amorphous In-Ga-Zn oxide (In:Ga:Zn = 5:1:6), O atom (bonded to 2 In and 1 Zn; 3.32 Å from the defect) at interstitial H (charge -1; as H on metal; nearest metals Zn at 1.7 Å, Zn at 1.7 Å, Ga at 2.8 Å, Zn at 3.0 Å and In at 3.1 Å) by LAK on r2SCAN geometries (remark: such values missed their lab check; a learned potential made the glass; usually not the lowest form at this charge) => quadrupole coupling C_Q of ¹⁷O 4.09 MHz
bare W(110) surface relative to amorphous SiO<sub>2</sub> with 4.1 OH nm⁻², initial uptake of bis(cyclopentadienyl)dimethylhafnium after the inhibitor 3-hexyne (100 Pa; a layer with a one-molecule gap in each cell wherever it stays), precursor at 10 Pa by transition-state theory on r2SCAN+rVV10 (no better than guessing on published processes) (remark: this method missed its lab check on sticking probabilities; first steps on ideal surfaces, not a film's selectivity; one patch of a glass that a learned potential made; the slab has a lower form; this approach missed its lab check on selectivity; uptake on W(110) is rough) => log10 of the uptake rate on W(110) over that on SiO2 (150 °C) -28.2, log10 of the uptake rate on W(110) over that on SiO2 (250 °C) -24.3
a-InGaZnO (In:Ga:Zn = 1:3:2), Ga atom (neighbours O at 1.82, 1.92 and 1.95 Å; H at 1.95 Å; nearest metal Zn at 2.70 Å; 1.69 Å from the defect) with the most spin in its sphere at an O vacancy holding one H (charge 0; as H on metal; the missing O was bonded to 2 Ga and 1 Zn; nearest metals Ga at 1.7 Å, Zn at 1.9 Å, Ga at 1.9 Å, Ga at 2.9 Å and Zn at 3.5 Å) by r2SCAN meta-GGA (remark: a learned potential made the glass; this form is never the stable one in HSE06) => net s spin on the atom (in its PAW sphere) 0.116 electrons, net p spin on the atom (in its PAW sphere) 0.100 electrons, net d spin on the atom (in its PAW sphere) 0.009 electrons
Al on Ta's site in amorphous Cu50Ta50, mean over sites by r2SCAN meta-GGA (remark: this method missed its lab check; a learned potential made the glass; only 2 sites gave a value; sites were chosen for an easy hop of the host's atom) => activation energy of the vacancy hop relative to Ta's own (barrier difference less binding) -0.10 eV
decomposition of adsorbed CNH to adsorbed NH and adsorbed atomic carbon on the Ru(10-11) surface by RPBE//rev-vdW-DF2 (remark: not checked against measurements) => reaction energy (each species adsorbed separately) -1.06 eV
gas-phase dissociation MoMe3 → MoMe2 + CH3 by B2GP-PLYP-D3(BJ)//ωB97X-D3(BJ) (remark: not checked against measurements) => bond dissociation energy at 0 K 2.48 eV
As occupying Si sites at the coincidence-lattice interface of tetragonal WSi<sub>2</sub>(110) against N-terminated TiN(111), substituting on the most open Si site, one solute atom per 0.71 nm², matched at 4:9 surface cells, rotated by 0.2°, TiN strained by 1.2% and 0.4% by r2SCAN meta-GGA (remark: not checked against measurements; an idealized interface, with no sites tried inside the TiN) => segregation energy from a substitutional site in bulk WSi2 (negative if bound) -0.96 eV
4H-silicon carbide, C-Cl pair (C<sub>Si</sub>–Cl<sub>C</sub>), 4H polytype, charge +1, on the C site with 4 Si at 1.88 to 1.90 Å and the Si site with 4 C at 1.88 to 1.89 Å by r2SCAN meta-GGA => Bader charge of C (one atom 4.3 Å from the defect's centre) -2.73 e
gaseous InCl(NMe2)2⁺, doublet, cation of: chlorobis(dimethylamido)indium by ωB97X-D3(BJ) => Hirshfeld charge on the In atom 0.76 e, Hirshfeld charge on the Cl atom -0.17 e, least positive Hirshfeld charge on one dimethylamido ligand -0.02 e, most positive Hirshfeld charge on one dimethylamido ligand 0.43 e, Hirshfeld spin population on the In atom 0.02, Hirshfeld spin population on the Cl atom 0.00
gaseous GaH2(NMe3), name: dihydrido(trimethylamine)gallium by CCSD(T)//ωB97X-D3(BJ) (remark: not checked against measurements) => vertical ionization energy 6.31 eV, adiabatic ionization energy 5.30 eV, adiabatic electron affinity 0.48 eV, anion vertical detachment energy 1.05 eV
gaseous NbS⁻, triplet, anion of: niobium monosulfide by r2SCAN-D4//ωB97X-D3(BJ) (remark: the singlet is spin-contaminated, so the true gap is probably about twice this; a ground state's spin is unsure) => electronic energy of the singlet relative to the triplet 0.25 eV
Ir(111) whose terrace holds 3.9 O atoms per nm², etch step *IrO + *O → IrO2(g) (the Ir is an adatom, and takes O from the terrace), 1.02 nm² cell by r2SCAN+rVV10 => Bader charge of the reacting O atom at the transition state -0.77 e